Computed values

Within OFR2, LuSi (Cmcm) is found to have an electronic density of states near the Fermi level (within about 0.2 eV) of 0.441 states/eV per atom and an average Fermi velocity of 5.103 10⁵ m/s. Within PBEsol+SOC, BaLu2Se3 (P-3m1, #164) is found to have an electronic density of states near the Fermi level (within about 0.2 eV) of 0.417 states/eV per atom.